Simulation summary

1. HfSi2N4 [Cc], C substituting for N (site 1 of 4), 1 in 16: PBE (remark: doubtful) total spin magnetic moment of the cell 1 μB
2. CdZn3O4 [P3m1], N substituting for O (site 1 of 4), 25% N: PBE+U (remark: doubtful) total spin magnetic moment of the cell 0.323 μB, largest on-site spin moment 0.174 μB
3. CdZnO2 [R3m, no. 160], P at the O position (next to 1 Cd and 3 Zn), P doping level: 25%: PBE (remark: doubtful) total spin magnetic moment of the cell 0.171 μB, largest on-site spin moment 0.069 μB
4. Pb2ZrTiO6 [Pmm2], Bi substituting for Pb, 1 in 6: r2SCAN+rVV10 total spin magnetic moment of the cell 0.917 μB, largest on-site spin moment 0.284 μB
5. Sn2S3Se [Imm2, no. 44], P at the S position (site 3 of 3), site fraction 1/12: PBE total spin magnetic moment of the cell 0.998 μB, largest on-site spin moment 0.283 μB
6. Sn2HfGeN4 [Cm, no. 8], Sb at the Sn position (site 1 of 2), Sb doping level: 12.5%: PBEsol (remark: doubtful: the moment doesn't fit the electron count, so bands are partly filled on this k-mesh) total spin magnetic moment of the cell 0.679 μB, largest on-site spin moment 0.038 μB
7. AlB5N6 [Cm], neutral N vacancy (site 6 of 6), 36-atom cell: LDA total spin magnetic moment of the cell 0.943 μB, largest on-site spin moment 0.085 μB
8. Li2GaAlO4 [C2221, no. 20], Sn at the Ga position, site fraction 1/4: PBE total spin magnetic moment of the cell 0.925 μB, largest on-site spin moment 0.215 μB
9. HfZrGe2O8 [I-4, no. 82], neutral Ge monovacancy (site 2 of 2), 24-atom supercell: PBE total spin magnetic moment of the cell 4 μB, largest on-site spin moment 0.724 μB
10. AlN, neutral N monovacancy, -0.5% biaxial strain in the (0001) plane, 36-atom supercell: WC total spin magnetic moment of the cell 0.998 μB, largest on-site spin moment 0.092 μB
11. rhodochrosite (MnCO3), neutral C monovacancy, 40-atom supercell: r²SCAN total spin magnetic moment of the cell 2 μB, largest on-site spin moment 4.567 μB
12. In6NP5 [P2, no. 3], neutral In monovacancy (next to 1 N), 24-atom supercell: PBE (remark: doubtful) total spin magnetic moment of the cell 0.996 μB